Simulation summary

PBEsol run on Cd2HgTe3 [Pmn21], (100) surface, 6.9 Å film finished: surface energy = 0.3 J m⁻²
r2SCAN run on KAgF5 [C2/m], (100) surface, 8.5 Å film finished: surface energy = 0.1 J m⁻²
r2SCAN run on YTaN₂O [Pmc2₁, orthorhombic], (010) surface plane, thickness t = 6.1 Å finished: surface energy = 0.8 J m⁻²
BEEF-vdW run on CmCl3 [P63/m], (10-10) surface, 12.7 Å film (remark: doubtful: it includes the strain energy of another functional's geometry) finished: surface energy = 0.1 J m⁻²